Computed values

zinc blende BeO doped with 41.7% Zn on the cation sites, stress-free, one quasi-random Be28Zn20O48 cell by HSE06 on r²SCAN+rVV10 geometries (remark: not checked against measurements) → relative energy with respect to the wurtzite phase -10.6 meV per formula unit
a shorted capacitor of tetragonal (P4mm) BaTiO3 (001) on SrO-ended SrRuO3(001) and under Pd(001), 17 cation planes thick, ending in TiO2, cubic perovskite SrRuO3 and fcc Pd strained to fit the film, abrupt single-domain model, polarized away from the top interface, reached by spontaneous reversal from the opposite polarity by TASK on r²SCAN+rVV10 geometries (remark: not checked against measurements; sensitive to spin; a band edge is near the Fermi level in r2SCAN+rVV10, so carriers may spill into the film) → out-of-plane electric field in the film (negative when opposite to the polarization) -1.0 MV/cm
hydroxylated (-111) face of monoclinic-phase ZrO2 bearing 4.5 bridging OH groups per square nanometer, O atom (bonded to C, and to Zr of the surface) of intact adsorbed EtCOOH, coverage 0.75 per nm² by r²SCAN on r²SCAN+rVV10 geometries (remark: at best metastable, as a reacted form is lower; a bond of the surface opens) → ground-state Bader charge of O -1.27 e, Q_Bader of O (final state, incl. core-hole charge) -0.73 e, screening electrons gained by the adsorbate with the core hole (Bader count, which overstates charge transfer) 0.15
m-phase HfO2 (P21/c) containing scandium at 6.25% and phosphorus at 6.25% of all cations, stress-free, one quasi-random Hf28Sc2P2O64 cell by r²SCAN+rVV10 → density ρ 9.273 g/cm^3, effective phonon frequency of the polar modes 347 cm-1
dimolybdenum nitride (Mo2N) [I41/amd], freestanding 0.75-nm-thick (101)-oriented thin film, 12 atomic layers, both faces Mo-terminated and cut 0.94 Å above the next Mo/N layer, 300 K, current along [010] by PBEsol + non-self-consistent spin-orbit coupling on rescaled r²SCAN geometries (remark: not checked against measurements) → width-normalized ballistic conductance at ΔEF = +0.2 eV 3.26 G₀/nm
bilayer of α-In2Se3-type Al2Se3 (fourfold side down) on α-In2Se3-type Al2Se3 (fourfold side up) in AcBbA AcCbA stacking, sites lettered from the bottom, anions in capitals by HSE06-D3(BJ) on r²SCAN+rVV10 geometries (remark: not checked against measurements; sensitive to the layer spacing, which this method didn't relax) → energy relative to AcBbA BaAcB stacking 99.19 meV per unit cell
pristine Co(0001), O atom (in CO; bonded to C; one of 2 alike) of the adsorbed product of the step W(CO)5* → W(CO)4* + CO* (earlier: W(CO)6 dissociates at its bond to CO), coverage 1.19 per nm² by PBEsol ΔSCF on r²SCAN+rVV10 geometries (remark: its lab check passed, but had no case like this; the product may have lower forms) → binding energy of the O 1s photoemission line (zero at the Fermi level, calibrated using one measured line) 530.82 eV
β-Si3N4 [P63/m], B on Si's site next to a vacancy of N, on the N site with 3 Si neighbours at a mean 1.73 Å, net spin 1 μB at charge -1 and 0 μB at charge -2 by DFT (r2SCAN) (remark: one charge is never the lowest (negative U); the pair isn't bound at some charges; this method missed its lab check) → transition level ε(-1/-2) measured from the VBM 3.90 eV, transition level ε(-1/-2) measured down from the CBM 1.08 eV
ordered Hf0.5Zr0.5O2 [Pc], Ga-for-Hf substitution neighboring an Y-for-Zr substitution, polar orthorhombic phase, Hf and Zr in alternate (001) planes, charge 0, atom: O with 1 O at 1.50 Å, 1 Ga at 1.94 Å and 1 Zr at 2.32 Å, 1.9 Å from the defect by PBEsol ΔSCF on r²SCAN geometries (remark: such values missed their lab check; less sure, as charge may have moved towards the hole) → O 1s XPS chemical shift vs. the equivalent site in the defect-free crystal 2.47 eV, O 1s core-level shift with respect to the site-averaged pristine bulk value 2.25 eV
tantalum nitride (TaN) [P-6m2], Bi-for-Ta substitution by RPBE on r²SCAN geometries (remark: not checked against measurements) → dissolution energy of Bi with elemental bulk Bi and Ta as reference states 6.83 eV
fluorine-on-oxygen substitutional defect in amorphous indium-gallium-zinc oxide (In:Ga:Zn molar ratio of 1:3:6), at an O site originally bonded to Zn at 1.92 Å, Zn at 1.97 Å, Ga at 2.03 Å, In at 2.23 Å, Fermi level at the conduction band minimum, against ½F2 and ½O2 by DD-PBE0 (remark: a learned potential made the glass; not checked against measurements; one site in one model; a lower form of another sort isn't counted) → E_form, charge state +1 -0.08 eV
fluorinated bixbyite Y2O3(111) slab with 3.1 bridge-site F atoms per nm² of surface, surface Y atom (bonded to 5 O, and to Cl of the adsorbate; 1.4 Å below the adsorbate-free surface's top heavy atom) beside reacted MoO2Cl2 (split into ClMoO2 (on O and Y) and Cl (on Y)), coverage 0.52 per nm² by HSE06 ΔSCF on r²SCAN+rVV10 geometries (remark: its lab check passed, but had no case like this; other products may be lower; less sure for a transition metal in a compound) → EB(Y 3d5/2) − EB(substrate Y 3d5/2) 0.47 eV